Computed values

Within r²SCAN, an O atom (bonded to 1 In, 1 Ga and 2 Zn; 3.34 Å from the defect) at an O vacancy with one H 4.8 Å away (charge -1; as H on metal; the missing O was bonded to 1 In and 2 Zn; the metals nearest to the vacant site are In at 1.4 Å, Zn at 2.0 Å, Zn at 2.5 Å, Zn at 3.1 Å and Zn at 3.3 Å) in a-InGaZnO (In:Ga:Zn = 1:1:2) (remark: such values missed their lab check; a learned potential made the glass; metals trap two of the electrons, and in HSE06 such forms are almost never as stable as charge +1) is found to have a ¹⁷O quadrupolar coupling constant C_Q of -3.65 MHz and an electric field gradient asymmetry parameter of 0.35.
The removal of one surface atom as ZnCl2(g) on initially bare amorphous InGaZnO4, after adsorbing 12.0 HCl per nm² (1.16 nm² cell) was studied in HSE06//r2SCAN+rVV10 (remark: not checked against measurements; a rebuilt layer, which a real surface needn't reach; an upper bound; one patch of a glass that a learned potential made), where its removal energy at the easiest site found, with any ligands taken from the surface equals 1.60 eV.
Within HISS + one-dimensional multiphonon theory with HSE06 coupling, the point defect Sb_La in hexagonal lanthana (space group P-3m1, no. 164) (total magnetization (μB): 0 for q = +2, 1 for q = +1, metastable minimum for q = +1) (remark: one charge is never the lowest (negative U); one vibration describes it poorly; other routes probably dominate; depends on where the coupling is taken; such values missed their lab check badly, and real capture can be far faster) is found to have a direct NMP electron capture cross section, 300 K, charge state +2 of 1.1e-14 cm².
Within r2SCAN+rVV10//rev-vdW-DF2, C2H6 on η2-CuAl(001) with mixed Al/Cu termination (cell axes ordered b < c < a) (remark: the same calculation in rev-vdW-DF2 missed its lab check) is found to have a binding energy to the surface (negative if bound) of -0.24 eV and an E_f (vs. CH4(g), H2(g)) of 0.56 eV.
Within optB88-vdW//rev-vdW-DF2, the reaction of AlF* with H* forming Al* and HF* on Al/Ru-terminated RuAl(110) (remark: this method puts whole depositions too far uphill) is found to have a reaction energy for separately adsorbed reactants and products of 2.33 eV.
The point defect F_O in sinoite (disilicon dinitride oxide) (spin-polarized, total moment 0 μB at charge state +1 and 1 μB at charge state 0) was studied in DD-r2SCAN (remark: one charge is never the lowest (negative U); one vibration describes it poorly; from an extrapolated curve; such barriers missed their lab check, and real ones can be far lower), where its classical barrier for electron capture at charge state +1 (configuration-coordinate diagram) equals 0.06 eV, its Marcus barrier for electron capture in charge state +1 equals 0.00 eV and its Marcus activation energy for hole capture by the defect in charge state 0 equals 0.43 eV.
An O atom (bonded to 2 In and 2 Ga at 1.85 to 2.45 Å) in a-InGaZnO (In:Ga:Zn = 3:1:1) (defect-free, melt-quenched sample 5) was studied in HSE06 on r2SCAN geometries (remark: such values missed their lab check; a learned potential made the glass; the sign means little, as η is near 1), where its ¹⁷O quadrupolar coupling constant C_Q equals -3.04 MHz.
XeF2 adsorbed on GaN(0001), with NH2 on three in four of the top Ga atoms and NH3 on the rest (coverage 0.95 per nm², reacted: split into Xe (unbound) and 2 × F (unbound), 2 Xe-F bonds opened) was studied in HSE06-D3//r2SCAN+rVV10 (remark: not checked against measurements; the slab has an unscreened polarization field; other products may be lower), where its energy of reactive adsorption from the gas phase, negative for exothermic adsorption equals -3.49 eV.